Simulation summary

Within hybrid DFT (HSE06), an added F atom (bonded to 1 Si at 1.60 Å; 0.9 Å into the amorphous SiO2 from the interface at the Si face (0001) of 4H-SiC) at a Si dangling bond (backed by three C) with added F (charge 0; 0.1 Å into the amorphous SiO2 from the interface at the Si face (0001) of 4H-SiC) in a stack of atomistic model 3 of SiO₂ on the basal planes of 4H-SiC (remark: one small model of the interface) is found to have a ground-state intrinsic atomic orbital (IAO) charge on the fluorine atom of -0.54 e. Within hybrid DFT (HSE06), an added F atom (bonded to 1 Si at 1.59 Å; at the interface) at a Si dangling bond (backed by two Si and one O) with added F (charge 0; 0.7 Å into the Si from the interface) in a stack of SiO₂/Si(001) interface (remark: one small model of the interface) is found to have a ground-state intrinsic atomic orbital (IAO) charge on the fluorine atom of -0.54 e. Within hybrid DFT (HSE06), an added F atom (bonded to 2 In at 2.10 to 2.17 Å with an angle of 175°; 1.3 Å into the amorphous InGaZnO4 from the interface) at an O vacancy with added 2 F (charge 0; 1.3 Å into the amorphous InGaZnO4 from the interface) in a stack of non-crystalline SiO₂ layer over a non-crystalline InGaZnO₄ underlayer (remark: one small model of the interface) is found to have a ground-state intrinsic atomic orbital (IAO) charge on the fluorine atom of -0.53 e.